Cs2RbKS2 (P-4m2) by DFT-LDA (remark: doubtful: it includes the strain energy of another functional's geometry) → mixing enthalpy with respect to P-4m2 Rb3KS2 and P-4m2 Cs3KS2 10.66 meV per atom